* tetragonal FeSnSbO6 (#102): r2SCAN+U upper limit of the phonon spectrum 776 cm-1, DOS-weighted average phonon frequency ωav 392 cm-1, TD derived from the average phonon frequency 751 K, maximum phonon gap width Δω_max 35 cm-1, E_ZPE 72.8 meV atom⁻¹, specific heat at constant volume at 298 K 0.420 kJ/(kg K)
* GaSi3C3N (Pm): r2SCAN upper limit of the phonon spectrum 972 cm-1, highest longitudinal-optic mode frequency at the Brillouin zone centre 972 cm-1, DOS-weighted average phonon frequency ωav 559 cm-1, TD derived from the average phonon frequency 1072 K, maximum phonon gap width Δω_max 7 cm-1, E_ZPE 103.9 meV atom⁻¹
* orthorhombic V2O5 (#62): r2SCAN+rVV10 upper limit of the phonon spectrum 1104 cm-1, highest longitudinal-optic mode frequency at the Brillouin zone centre 1104 cm-1, DOS-weighted average phonon frequency ωav 419 cm-1, TD derived from the average phonon frequency 805 K, maximum phonon gap width Δω_max 95 cm-1, E_ZPE 78.0 meV atom⁻¹
* Na2BeF4 (P21/c): r2SCAN upper limit of the phonon spectrum 946 cm-1, highest longitudinal-optic mode frequency at the Brillouin zone centre 946 cm-1, DOS-weighted average phonon frequency ωav 328 cm-1, TD derived from the average phonon frequency 629 K, maximum phonon gap width Δω_max 203 cm-1, E_ZPE 61.0 meV atom⁻¹